Simulation summary

[DFT (PBEsol)] AuIrBa2 in R3m, ε_biax = +2.4% in the (0001) plane: calculated energy band gap = 0.0 eV
[rMGGAC] IrHf2Si2 in C2/m: DOS within ~0.2 eV of EF = 0.409 states/eV per atom
[vdW-DF-cx] GeSeTe, sheet, -0.5% equibiaxial in-plane strain (remark: doubtful): E_vac − EF = 5.3 eV
[DFT (r2SCAN)] Sr4SnS5 in I4/m: calculated lowest direct band-gap energy E_dir = 1.969 eV
[GLLB-SC] Na2ZnBr4 in Cmmm, -1% biaxial strain in the (001) plane (remark: doubtful): hole conductivity effective mass (directional harmonic mean) = 1.438 m_0
[PBEsol+SOC] CoFe7 in I4/mmm: magnetic moment per atom = 2.3 μB per atom
[DFT (r2SCAN)] Ag8TaZr in Cmmm: cell volume per atom = 18 Å^3/atom
[DFT (r2SCAN)] TiTa in Pmmn: DOS within ~0.2 eV of EF = 1.248 states/eV per atom, modulus of rigidity (Hill average) = 45.12 GPa, E_VRH = 123.2 GPa, Poisson's ratio (Hill) = 0.365, longitudinal acoustic velocity (polycrystalline average) = 4.436 km/s, transverse elastic wave velocity in the polycrystal = 2.045 km/s
[r²SCAN+D3(BJ)] C2Cl4N3P in Cmcm, under an applied pressure of 6 GPa: minimum optical phonon frequency ω_min at the Γ point (imaginary modes negative) = 43.67 cm-1
[DFT (PBEsol)] Fe5CoRh2 in I4/mmm: cell volume per atom = 12 Å^3/atom
[mBEEF] PtCr in P4/mmm: cell volume per atom = 14 Å^3/atom
[HSE12s] WNb2TiC4 in R3m: calculated energy band gap = 0.0 eV
[DFT (r2SCAN)] Al7GaP2As6 in Pm, ε_biax = +1% in the (100) plane: hole conductivity effective mass (directional harmonic mean) = 0.293 m_0, elastic strain energy = 1.987 meV atom⁻¹, direction-averaged in-plane stress σip (positive for tension) = 1.437 GPa
[HSE06+BSE] MgPbSrH6 in P3m1, shear strain of +1.2% between the [0001] and [1-100] directions: R(589 nm) = 25.84 %, n at 589 nm = 3.068
[DFT (PBEsol)] cadmium cyanamide in R-3m: calculated lowest direct band-gap energy E_dir = 2.370 eV
[Stillinger-Weber (force field)] Zn5Cd3S6Te2 in P3m1, ε_biax = +0.8% in the (0001) plane: elastic strain energy = 1.645 meV atom⁻¹, direction-averaged in-plane stress σip (positive for tension) = 1.356 GPa